Relaxed structures from a DFT study of these cases:
- the reaction Si(Me2amd)2* + H(Me2amd)(g) → Si(Me2amd)3* + H* (on O) (Me2amd = N,N'-dimethylacetamidinate) at a top Si atom (originally bonded to 4 O) on amorphous SiO2 with 1.4 free OH per nm²
- a top Si atom (originally bonded to 4 O) carrying 2 Me2amd (the surface has 2 H on its O atoms; Me2amd = N,N'-dimethylacetamidinate) on amorphous SiO2 with 1.4 free OH per nm²
- a top Si atom (originally bonded to 4 O) carrying 3 Me2amd (the surface has 3 H on its O atoms; Me2amd = N,N'-dimethylacetamidinate) on amorphous SiO2 with 1.4 free OH per nm²

They can include metastable forms and reference structures, such as a clean host or a free molecule. Learned potentials proposed many of the starting structures, and made any amorphous part.

A slab (C12H38N6O58Si29), relaxed in r2SCAN+rVV10 with the first 34 atoms held:
143
Lattice="12.0481 0 0 -0.1842 12.0409 0 0 0 30" pbc="T T F"
H 6.495 8.504 6
H 1.397 2.37 6.221
H 5.891 4.253 6.189
H 11.44 11.547 6.235
O 0.269 11.591 6.618
O 0.771 2.226 6.933
O 8.161 3.645 7.092
H 10.633 4.226 7.212
Si 6.606 3.958 7.436
Si 6.571 8.685 7.449
Si 0.771 0.764 7.654
O 7.192 10.182 7.744
H 2.94 4.14 7.884
Si 9.444 3.98 8.027
O 5.941 2.668 8.148
O 7.549 7.546 8.092
O 5.076 8.57 8.086
O 2.237 0.405 8.21
O 6.488 5.182 8.481
O 9.145 0.083 8.704
O 11.695 0.874 8.784
O 9.067 5.368 8.81
O 3.884 10.753 8.875
O 9.703 2.679 8.951
Si 7.654 6.183 8.968
Si 7.948 10.878 9.001
Si 3.326 0.06 9.346
Si 10.2 1.178 9.301
Si 4.285 9.267 9.312
O 8.806 9.659 9.647
O 2.968 8.441 9.835
O 6.863 11.426 10.101
O 5.329 9.28 10.562
O 2.308 11.819 10.685
Si 3.04 4.285 9.374
O 4.471 1.137 9.635
Si 5.366 2.458 9.623
O 3.102 5.877 9.558
O 4.409 3.687 10.03
O 1.805 3.646 10.227
O 6.702 2.356 10.526
O 7.335 6.401 10.543
Si 2.883 7.045 10.626
O 10.381 1.07 10.881
O 1.453 6.877 11.33
Si 9.108 9.442 11.268
O 9.091 3.203 11.618
O 11.728 3.239 11.721
O 4.129 7.097 11.682
O 10.548 10.029 11.678
Si 7.05 11.535 11.7
Si 7.675 2.454 11.78
Si 1.308 3.35 11.755
O 8.965 7.912 11.78
Si 10.44 2.299 11.94
Si 5.025 8.446 11.943
Si 7.646 6.984 12.03
Si 1.953 0.28 12.146
O 7.965 10.279 12.073
O 8.134 0.858 12.161
O 1.944 1.927 12.232
H 10.987 5.332 12.318
O 0.262 11.813 12.449
O 6.427 7.945 12.529
O 5.719 11.807 12.572
O 1.617 4.662 12.698
Si 0.965 6.193 12.725
O 11.395 6.064 12.791
O 4.183 9.401 12.898
O 6.837 2.994 13.004
Si 11.226 10.72 12.998
O 7.752 5.839 13.171
O 2.774 11.684 13.247
O 10.321 1.644 13.374
H 4.97 5.958 13.378
O 0.02 9.576 13.768
Si 9.103 0.586 13.939
O 1.386 7.242 13.882
O 10.005 11.351 13.903
Si 3.528 10.429 13.953
O 5.282 5.671 14.24
Si 5.955 11.998 14.23
H 10.388 6.857 14.31
O 7.546 11.653 14.357
Si 7.081 2.619 14.582
Si 6.869 5.588 14.584
Si 1.079 8.686 14.631
O 5.925 1.47 14.824
O 8.495 1.871 14.843
O 2.461 9.554 14.797
O 4.777 11.045 14.83
O 10.238 7.358 15.123
O 7.075 4.077 15.24
H 9.323 7.173 15.396
H 8.566 9.383 15.393
O 7.433 6.636 15.637
H 6.907 8.992 15.796
H 11.693 7.96 16.07
O 0.525 8.392 16.11
H 9.414 4.686 16.227
C 7.851 9.324 16.219
H 10.22 10.133 16.482
H 7.705 10.337 16.603
H 4.771 3.824 16.794
H 4.637 9.574 16.823
H 3.004 5.709 17.049
C 9.602 4.851 17.286
H 2.893 7.464 17.266
N 8.273 8.394 17.267
H 10.541 5.41 17.384
N 5.703 5.629 17.381
C 4.868 6.643 17.447
Si 7.249 6.859 17.363
N 5.589 7.76 17.38
C 5.334 4.262 17.627
C 3.392 6.56 17.608
C 10.07 10.044 17.559
C 5.078 9.073 17.688
H 6.246 3.679 17.755
H 9.722 3.867 17.753
N 8.501 5.58 17.852
C 9.446 8.71 17.916
H 9.418 10.869 17.86
H 5.902 9.691 18.045
H 11.032 10.169 18.043
H 4.735 4.157 18.538
H 4.325 9.034 18.481
H 3.134 6.407 18.661
N 9.969 7.904 18.782
H -0.004 8.391 18.791
C 8.396 5.899 19.14
N 7.354 6.707 19.249
C 11.187 8.275 19.467
H 10.26 5.223 19.879
H 11.098 9.203 20.05
C 9.241 5.366 20.235
H 11.443 7.482 20.175
H 6.019 7.875 20.31
C 7.059 7.548 20.369
H 7.701 8.439 20.376
H 8.852 4.401 20.572
H 9.256 6.052 21.079
H 7.186 7.024 21.32

A slab (C12H38N6O58Si29), relaxed in r2SCAN+rVV10 with the first 34 atoms held:
143
Lattice="12.0481 0 0 -0.1842 12.0409 0 0 0 30" pbc="T T F"
H 6.495 8.504 6
H 1.397 2.37 6.221
H 5.891 4.253 6.189
H 11.44 11.547 6.235
O 0.269 11.591 6.618
O 0.771 2.226 6.933
O 8.161 3.645 7.092
H 10.633 4.226 7.212
Si 6.606 3.958 7.436
Si 6.571 8.685 7.449
Si 0.771 0.764 7.654
O 7.192 10.182 7.744
H 2.94 4.14 7.884
Si 9.444 3.98 8.027
O 5.941 2.668 8.148
O 7.549 7.546 8.092
O 5.076 8.57 8.086
O 2.237 0.405 8.21
O 6.488 5.182 8.481
O 9.145 0.083 8.704
O 11.695 0.874 8.784
O 9.067 5.368 8.81
O 3.884 10.753 8.875
O 9.703 2.679 8.951
Si 7.654 6.183 8.968
Si 7.948 10.878 9.001
Si 3.326 0.06 9.346
Si 10.2 1.178 9.301
Si 4.285 9.267 9.312
O 8.806 9.659 9.647
O 2.968 8.441 9.835
O 6.863 11.426 10.101
O 5.329 9.28 10.562
O 2.308 11.819 10.685
Si 3.039 4.287 9.374
O 4.47 1.137 9.634
Si 5.365 2.458 9.622
O 3.101 5.878 9.561
O 4.41 3.688 10.029
O 1.804 3.647 10.224
O 6.703 2.35 10.52
O 7.339 6.396 10.548
Si 2.874 7.046 10.628
O 10.383 1.071 10.881
O 1.443 6.881 11.329
Si 9.109 9.442 11.269
O 9.091 3.205 11.608
O 11.725 3.246 11.714
O 4.12 7.1 11.686
O 10.547 10.032 11.682
Si 7.049 11.534 11.7
Si 7.677 2.452 11.771
Si 1.305 3.357 11.752
O 8.962 7.914 11.783
Si 10.44 2.304 11.935
Si 5.022 8.447 11.942
Si 7.647 6.983 12.037
Si 1.954 0.286 12.145
O 7.962 10.278 12.073
O 8.137 0.858 12.158
O 1.937 1.932 12.228
H 10.99 5.324 12.306
O 6.419 7.938 12.533
O 0.268 11.807 12.455
O 5.718 11.809 12.567
O 1.613 4.669 12.693
Si 0.95 6.199 12.725
O 11.383 6.056 12.793
O 4.189 9.408 12.897
O 6.84 2.991 12.995
Si 11.226 10.72 13.004
O 7.759 5.857 13.198
O 2.79 11.706 13.24
H 4.929 5.915 13.295
O 10.316 1.655 13.372
O 0 9.578 13.794
Si 9.099 0.593 13.93
O 1.375 7.251 13.878
Si 3.53 10.442 13.944
O 10.002 11.361 13.9
O 5.245 5.526 14.115
Si 5.951 11.998 14.224
O 7.543 11.659 14.349
H 10.233 6.768 14.465
Si 7.072 2.612 14.571
Si 6.809 5.559 14.558
Si 1.08 8.691 14.637
O 5.916 1.468 14.818
O 8.489 1.872 14.843
O 2.45 9.577 14.77
O 4.778 11.047 14.829
O 7.051 4.063 15.238
O 10.332 7.359 15.219
H 7.13 8.877 15.487
H 8.675 9.696 15.455
H 4.818 8.064 15.597
O 7.181 6.618 15.667
H 9.478 7.428 15.686
H 11.786 7.917 16.104
O 0.59 8.4 16.138
C 7.889 9.332 16.116
H 10.402 10.093 16.543
C 4.546 8.239 16.638
H 7.435 10.197 16.614
H 10.049 4.696 16.681
H 4.267 9.291 16.746
H 4.513 4.796 16.928
H 3.657 7.631 16.85
N 8.384 8.342 17.072
Si 7.262 6.919 17.38
H 8.391 2.778 17.496
N 5.668 7.893 17.464
C 9.846 5.186 17.642
C 10.054 10.08 17.578
H 10.436 6.095 17.706
H 9.346 10.906 17.687
N 6.345 5.263 17.809
N 8.456 5.534 17.788
C 5.013 4.758 17.902
C 9.398 8.76 17.915
C 7.487 4.636 17.964
H 6.788 2.63 18.245
C 7.717 3.195 18.248
H 10.908 10.267 18.222
H 4.984 3.726 18.258
H 10.176 4.52 18.445
H 4.423 5.366 18.598
C 5.721 8.032 18.787
N 9.747 8.011 18.9
H 8.201 3.072 19.22
N 6.838 7.468 19.19
H 11.81 8.447 19.204
H 4.553 9.733 19.286
H 3.706 8.209 19.458
C 4.673 8.696 19.608
C 10.854 8.398 19.745
H 10.71 9.369 20.239
H 8.069 6.549 20.549
C 7.295 7.315 20.541
H 10.968 7.652 20.534
H 4.922 8.682 20.667
H 7.753 8.231 20.929
H 6.488 7.008 21.215

A slab (C12H38N6O58Si29), relaxed in r2SCAN+rVV10 with the first 34 atoms held:
143
Lattice="12.0481 0 0 -0.1842 12.0409 0 0 0 30" pbc="T T F"
H 6.495 8.504 6
H 1.397 2.37 6.221
H 5.891 4.253 6.189
H 11.44 11.547 6.236
O 0.269 11.591 6.618
O 0.771 2.226 6.933
O 8.161 3.645 7.092
H 10.633 4.226 7.212
Si 6.606 3.958 7.436
Si 6.571 8.685 7.449
Si 0.771 0.764 7.654
O 7.192 10.182 7.744
H 2.94 4.14 7.884
Si 9.444 3.98 8.027
O 5.941 2.668 8.148
O 7.549 7.546 8.092
O 5.076 8.57 8.086
O 2.237 0.405 8.21
O 6.488 5.182 8.481
O 9.145 0.083 8.704
O 11.695 0.874 8.784
O 9.067 5.368 8.81
O 3.884 10.753 8.875
O 9.703 2.679 8.951
Si 7.654 6.183 8.968
Si 7.948 10.878 9.001
Si 3.326 0.06 9.346
Si 10.2 1.178 9.301
Si 4.285 9.267 9.312
O 8.806 9.659 9.647
O 2.968 8.441 9.835
O 6.863 11.426 10.101
O 5.329 9.28 10.562
O 2.308 11.819 10.685
Si 3.047 4.29 9.373
O 4.468 1.138 9.635
Si 5.364 2.457 9.621
O 3.111 5.881 9.558
O 4.421 3.694 10.029
O 1.821 3.644 10.224
O 6.699 2.331 10.523
O 7.347 6.401 10.55
Si 2.872 7.044 10.627
O 10.349 1.063 10.884
O 1.441 6.882 11.32
Si 9.118 9.452 11.262
O 9.082 3.204 11.605
O 11.754 3.18 11.682
O 4.125 7.096 11.684
O 10.557 10.048 11.66
Si 7.045 11.53 11.698
Si 7.674 2.458 11.77
Si 1.311 3.359 11.75
O 8.974 7.929 11.803
Si 10.439 2.314 11.926
Si 5.021 8.444 11.941
Si 7.658 6.994 12.028
Si 1.97 0.301 12.146
O 7.975 10.287 12.071
O 8.119 0.859 12.184
O 1.981 1.943 12.237
O 6.429 7.946 12.523
O 0.275 11.835 12.455
O 5.715 11.783 12.573
O 1.597 4.678 12.687
Si 0.926 6.209 12.716
O 11.38 6.05 12.753
O 4.18 9.392 12.906
O 6.825 3.016 12.985
Si 11.234 10.741 12.979
O 7.762 5.872 13.204
O 2.789 11.69 13.246
O 10.305 1.66 13.367
H 4.946 5.989 13.377
H 10.881 6.513 13.462
O 0.009 9.576 13.747
Si 9.086 0.593 13.901
O 1.426 7.257 13.869
O 10.002 11.361 13.883
Si 3.528 10.429 13.955
O 5.283 5.745 14.244
Si 5.954 11.973 14.228
O 7.548 11.641 14.359
Si 7.046 2.612 14.554
Si 6.861 5.573 14.563
Si 1.084 8.69 14.604
O 5.906 1.455 14.799
O 8.466 1.879 14.82
O 2.447 9.575 14.802
O 4.78 11.026 14.841
O 10.287 7.171 15.004
H 9.526 7.762 14.989
H 10.831 3.472 15.172
O 6.983 4.065 15.237
H 11.661 5.022 15.29
H 9.987 6.391 15.582
O 7.353 6.588 15.721
C 11.086 4.288 15.856
H 11.661 7.942 15.944
O 0.472 8.4 16.069
H 4.923 6.878 16.315
N 9.902 4.944 16.392
H 11.746 3.896 16.636
H 7.89 11.479 16.794
H 5.078 8.517 16.953
H 10.174 2.433 17.071
H 6.215 11.018 17.093
C 9.153 4.314 17.234
C 4.967 7.463 17.228
Si 7.621 6.591 17.344
N 7.54 9.444 17.354
C 7.243 10.857 17.424
H 8.513 2.297 17.634
H 9.753 10.894 17.559
C 9.416 2.904 17.685
N 8.935 7.668 17.735
C 8.707 9.038 17.695
N 8.074 4.954 17.8
H 4.022 7.322 17.752
H 10.818 9.506 17.817
H 11.009 7.25 18.001
H 6.666 3.392 18.075
N 6.085 7.01 18.054
C 9.853 9.939 18.072
C 10.061 7.199 18.542
H 7.32 11.237 18.452
C 7.17 4.178 18.647
H 9.75 2.9 18.726
H 9.885 6.168 18.832
H 6.418 4.842 19.055
H 9.847 10.142 19.147
H 4.96 9.186 19.228
C 6.178 7.433 19.368
H 7.701 3.724 19.486
H 10.143 7.781 19.462
H 4.145 7.807 19.949
C 5.101 8.333 19.895
N 7.204 7.013 20.017
H 5.348 8.696 20.888
C 7.43 7.428 21.382
H 7.543 8.515 21.485
H 8.353 6.971 21.741
H 6.627 7.116 22.062

A slab (C12H38N6O58Si29), relaxed in r2SCAN+rVV10 with the first 34 atoms held:
143
Lattice="12.0481 0 0 -0.1842 12.0409 0 0 0 30" pbc="T T F"
H 6.495 8.504 6
H 1.397 2.37 6.221
H 5.891 4.253 6.189
H 11.44 11.547 6.235
O 0.269 11.591 6.618
O 0.771 2.226 6.933
O 8.161 3.645 7.092
H 10.633 4.226 7.212
Si 6.606 3.958 7.436
Si 6.571 8.685 7.449
Si 0.771 0.764 7.654
O 7.192 10.182 7.744
H 2.94 4.14 7.884
Si 9.444 3.98 8.027
O 5.941 2.668 8.148
O 7.549 7.546 8.092
O 5.076 8.57 8.086
O 2.237 0.405 8.21
O 6.488 5.182 8.481
O 9.145 0.083 8.704
O 11.695 0.874 8.784
O 9.067 5.368 8.81
O 3.884 10.753 8.875
O 9.703 2.679 8.951
Si 7.654 6.183 8.968
Si 7.948 10.878 9.001
Si 3.326 0.06 9.346
Si 10.2 1.178 9.301
Si 4.285 9.267 9.312
O 8.806 9.659 9.647
O 2.968 8.441 9.835
O 6.863 11.426 10.101
O 5.329 9.28 10.562
O 2.308 11.819 10.685
Si 3.057 4.292 9.372
O 3.153 5.884 9.54
O 4.47 1.134 9.632
Si 5.368 2.45 9.621
O 4.422 3.683 10.035
O 1.823 3.679 10.237
O 6.705 2.32 10.516
O 7.363 6.397 10.556
Si 2.904 7.041 10.613
O 10.345 1.05 10.882
O 1.457 6.866 11.276
Si 9.116 9.448 11.263
O 9.079 3.194 11.605
O 11.733 3.176 11.655
Si 1.285 3.357 11.745
O 4.134 7.099 11.683
O 10.56 10.027 11.665
Si 7.046 11.527 11.701
Si 7.67 2.448 11.771
O 9.008 7.905 11.795
Si 10.43 2.297 11.928
Si 5.032 8.441 11.948
Si 7.66 6.986 12.044
Si 1.956 0.297 12.142
O 7.974 10.277 12.072
O 8.121 0.852 12.187
O 1.956 1.943 12.227
H 10.82 6.802 12.304
O 6.459 7.976 12.504
O 0.269 11.814 12.456
O 11.353 6.062 12.626
O 5.719 11.794 12.574
O 1.534 4.672 12.71
Si 0.923 6.213 12.665
O 4.203 9.402 12.912
O 6.816 3.012 12.976
Si 11.224 10.728 12.992
O 7.782 5.887 13.231
O 2.784 11.701 13.232
O 10.312 1.646 13.366
H 4.921 5.703 13.782
O 1.385 7.251 13.824
O -0.021 9.556 13.769
Si 9.088 0.59 13.92
Si 3.523 10.441 13.942
O 9.99 11.351 13.881
Si 5.948 12.002 14.231
O 7.537 11.647 14.385
O 5.424 6.058 14.518
H 10.619 6.259 14.493
Si 7.069 2.632 14.55
Si 1.075 8.674 14.606
Si 6.993 5.66 14.701
O 5.914 1.486 14.801
O 8.478 1.883 14.819
O 2.433 9.576 14.763
O 4.753 11.075 14.83
O 7.048 4.085 15.213
O 10.594 6.653 15.374
H 9.657 6.739 15.619
H 5.612 8.49 15.624
H 8.09 8.8 15.672
O 7.687 6.578 15.792
H 11.836 7.714 16.042
H 9.668 9.476 16.027
O 0.543 8.344 16.082
C 8.723 9.162 16.478
C 5.359 8.757 16.65
H 4.282 8.591 16.776
H 5.555 9.825 16.779
H 8.238 10.053 16.898
H 4.876 4.072 17.039
H 10.139 3.998 17.284
H 8.204 2.528 17.542
Si 7.621 6.804 17.542
N 6.144 7.953 17.541
N 8.911 8.1 17.463
H 4.485 5.7 17.583
H 11.206 9.711 17.579
C 5.104 4.829 17.8
N 6.478 5.234 17.769
H 10.629 5.621 17.799
N 8.601 5.269 17.948
C 7.53 4.484 18.01
C 9.959 4.795 18.016
H 6.562 2.59 18.221
C 7.559 3.022 18.274
C 10.545 9.663 18.446
H 9.851 10.503 18.374
C 9.803 8.347 18.488
H 4.801 4.433 18.777
C 6.091 8.011 18.87
H 10.208 4.422 19.016
H 4.942 9.762 19.249
H 7.984 2.819 19.26
N 7.079 7.274 19.328
H 11.151 9.794 19.337
N 9.962 7.462 19.41
H 4.106 8.257 19.593
C 5.075 8.759 19.658
H -0.099 7.792 20.11
C 10.916 7.684 20.469
H 7.936 5.98 20.67
C 7.283 6.852 20.683
H 5.362 8.833 20.704
H 10.9 6.822 21.14
H 10.695 8.569 21.084
H 6.343 6.584 21.179
H 7.793 7.617 21.277
